First-principles data

Q: What does VASP (LDA) give for Ce-doped {Ca8Lu2Y2}[Hf8](Al12)O48?
A: The a_host is 12.271 Å, the energy of the emitted photon is 2.760 eV and the vibrational broadening at room temperature is 236 meV.